Formula	Symmetry	Method	Result
rock-salt ZrSe	Fm-3m	DFT-r2SCAN	formation enthalpy -1.17 eV per atom
NaCa2N	P63/mmc	DFT (LDA)	average volume per atom 24.7 Å^3/atom